DFT results

At the PET-OMat-S (machine-learned potential) level, a (11-20)-oriented MgSc4C2S surface (P-6m2, no. 187) (film 6.7 angstroms in thickness) shows a γ_surf of 1.2 J/m^2.
At the HSE12s level, Ta4AgAu (P1, no. 1) shows a calculated band-gap energy of 0.0 eV.